hexagonal close-packed Pb
functional: DFT (PBE)
remark: doubtful: it includes the strain energy of another functional's geometry
energy relative to the fcc structure: 20.43 meV/atom